DFT results

three-coordinated O vacancy next to Ta and Y dopants in the polar phase of HfO$_2$ (Δμ(O) = −2 eV) was studied in DFT-HSE06, where its adiabatic detrapping energy of the first captured electron equals 2.80 eV, its relaxation energy of the first added electron equals 1.09 eV, its effective electron correlation energy U equals 0.673 eV and its E$_{bind}$ equals 0.0695 eV.